bare W(110), reaction Hf(NMe2)4 → Hf(NMe2)3* + NMe2* (Hf(NMe2)4 = tetrakis(dimethylamido)hafnium) at a full inhibitor layer of 2,2,6,6-tetramethyl-3,5-heptanedione (enol) (bound by Hthd → C11H19O2* + ½ H2; 1.3 per nm²), 1.48 nm² cell, gas at 10 Pa by transition-state theory on r²SCAN+rVV10 (remark: not checked against measurements; with estimated vibrations) => log10 of the prefactor of the reaction from the adsorbed state in s⁻¹ (250 °C) 8.2, log10 of the rate constant of the reaction from the adsorbed state in s⁻¹ (250 °C) -7.6
an isolated pair of neutral Sb and Ta atoms, lowest electronic state found, classical scattering by the repulsive part of the potential, by centre-of-mass energy by scalar-relativistic LDA (remark: not checked against measurements) => momentum-transfer cross section (at 100 eV) 5.55 Å², momentum-transfer cross section (at 300 eV) 3.60 Å², momentum-transfer cross section (at 1000 eV) 2.06 Å², momentum-transfer cross section (at 3000 eV) 1.16 Å²
the reactant complex of the gas-phase reaction HfI4 + Si(NH2)4 → Hf(NHSi(NH2)3)I3 + HI, singlet; second reactant: a molecular model of an amino group; surface modeled: silicon nitride by PBE0-D3(BJ)//ωB97X-D3(BJ) (remark: not checked against measurements) => enthalpy at 298 K relative to the separated reactants -162.6 kJ/mol
bare rutile SnO2(110), ordered monolayer of the thiol C18H38S (R-SH → RS* + H*, R = octadecyl, H* on a surface anion), 2.33 molecules per nm², 1 per cell by rev-vdW-DF2 (remark: this kind of calculation missed its lab check; sensitive to the slab's thickness) => monolayer thickness (from the uncoated surface's top atom to the molecules', not counting H) 10.5 Å
wurtzite-type GaN with yttrium substituted on 33.3% of the cation sites, (0001) epitaxial film, +2% biaxial strain, alloy modeled by one Ga32Y16N48 SQS by DFT-r2SCAN (remark: not checked against measurements) => static permittivity perpendicular to c (at fixed strain) 12.33, static permittivity along c (at fixed strain) 16.66
gas-phase reaction InH2(OMe) → InH + MeOH by r²SCAN-D4//PBE0-D3(BJ) (remark: not checked against measurements) => activation enthalpy at 298 K (one step) 161.5 kJ/mol
gas-phase reaction NbF4(NCO) → NbF4 + NCO by a collision-limit estimate on ωB97M-V//PBE0-D3(BJ) (remark: not checked against measurements) => log10 of an upper bound on the high-pressure rate constant in s⁻¹ (200 °C) -21.3, log10 of an upper bound on the high-pressure rate constant in s⁻¹ (300 °C) -14.3, log10 of an upper bound on the high-pressure rate constant in s⁻¹ (400 °C) -9.3
SiO2 (amorphous) on Ga2O3(010) (β phase), Ga atom (bonded to 4 O at 1.76 to 1.94 Å; at the interface) in a stack by HSE06 ΔSCF (remark: atoms' shifts narrowly missed their lab check; one small model of the interface) => core-level Ga 2p binding-energy shift (relative to the mean line inside the β-Ga2O3) 0.70 eV